Computed values

Q: What does RPBE give for the (001) face of NdRe2Si2B (P4/mmm, tetragonal)?
A: The RPBE ΔE_ads(*H) is -0.28 eV.

Q: What does RPBE give for the (110) face of Nb3Mo (Fm-3m, cubic)?
A: The RPBE ΔE_ads(*H) is -0.78 eV, the RPBE ΔE_ads(*S) is -2.94 eV and the RPBE adsorption energy of H relative to that of S is 2.16 eV.

Task: estimate the RPBE result for the (20-21) face of Ca2PdGe3 (P6/mmm, hexagonal).
Answer: RPBE ΔE_ads(*H) -0.24 eV, RPBE ΔE_ads(*N) 0.21 eV and RPBE adsorption energy of H relative to that of N -0.453 eV

Q: What does RPBE give for the (001) face of dicalcium ruthenate (Pbca, orthorhombic)?
A: The RPBE ΔE_ads(*H) is -0.27 eV, the E_ads of CH3 (RPBE) is 1.13 eV and the E_ads(H) − E_ads(CH3) (RPBE) is -1.40 eV.

Task: estimate the RPBE result for the (201) face of Zr4N5 (C2/m, monoclinic).
Answer: RPBE ΔE_ads(*H) -0.388 eV

Task: estimate the RPBE result for the (0001) face of 1T-vanadium diselenide (slab: large).
Answer: RPBE ΔE_ads(*H) 0.45 eV

Task: estimate the RPBE result for the (110) face of D03 trimanganese silicide (slab: large).
Answer: RPBE ΔE_ads(*H) -0.65 eV, RPBE ΔE_ads(*S) -2.38 eV and RPBE adsorption energy of H relative to that of S 1.73 eV

Q: What does RPBE give for the (112) face of Pa3Pd7P4 (C2/m, monoclinic)?
A: The RPBE ΔE_ads(*H) is -0.39 eV.

Q: What does RPBE give for the (001) face of Zr4Ni3Rh (Pmm2, orthorhombic)?
A: The RPBE ΔE_ads(*H) is -0.66 eV, the E_ads of CO (RPBE) is -1.64 eV and the E_ads(H) − E_ads(CO) (RPBE) is 0.98 eV.

Task: estimate the RPBE result for the (301) face of Ni5Rh4 (I4/mmm, tetragonal).
Answer: RPBE ΔE_ads(*H) -0.44 eV, E_ads of OH (RPBE) 0.20 eV and E_ads(H) − E_ads(OH) (RPBE) -0.64 eV

Q: What does RPBE give for Sm2Cu2Tl (Cmmm)?
A: The RPBE ΔE_ads(*H) is -0.48 eV.

Q: What does RPBE give for the (301) surface of CuAu6Zn2 (P42/mnm)?
A: The RPBE ΔE_ads(*H) is 0.21 eV, the E_ads of OOH (RPBE) is 3.84 eV and the E_ads(H) − E_ads(OOH) (RPBE) is -3.63 eV.

Task: estimate the RPBE result for Ti5N2 (C2/c, monoclinic).
Answer: RPBE ΔE_ads(*H) -1.10 eV

Task: estimate the RPBE result for the (10-11) face of HfZrN (P3m1, trigonal).
Answer: RPBE ΔE_ads(*H) -1.35 eV, E_ads of OH (RPBE) -2.423 eV and E_ads(H) − E_ads(OH) (RPBE) 1.08 eV

Q: What does RPBE give for MgNiIn4 (Cmcm, orthorhombic) (slab: large) (remark: −0.25 eV on another face)?
A: The RPBE ΔE_ads(*H) is -0.029 eV.

Task: estimate the RPBE result for the (100) face of B20 PtAl.
Answer: RPBE ΔE_ads(*H) -0.09 eV, RPBE ΔE_ads(*S) -0.792 eV and RPBE adsorption energy of H relative to that of S 0.70 eV